First-principles data

We ran r²SCAN+rVV10 on Ce2N2Te [C2/m] (anion: N) and found that its energy of hydrolysis to NH3 is -1.77 eV per H₂O.